DFT-r2SCAN gives a B1 zirconium carbide(100) slab (remark: on (100), N next to Zr, H to C) an energy of dissociatively adsorbed NH$_{3}$ with adjacent fragments, using the r²SCAN functional of -0.40 eV.
DFT-r2SCAN gives a MgAlSi(210) slab (space group Pnma) (remark: on (210), N next to Al and Mg, H to Si) an energy of dissociatively adsorbed NH$_{3}$ with adjacent fragments, using the r²SCAN functional of -0.98 eV.